Calculated properties

Task: estimate the DD-PBE0 result for O-site H (H_O) in a low-density amorphous InGaZnO4 model (5.24 g/cm³) (24 sites able to capture electrons sampled, EF − E_CBM = 0) (remark: a learned potential made the glass; not checked against measurements).
Answer: share of sites whose stable charge is +1 54 % and share of sites whose stable charge is -1 46 %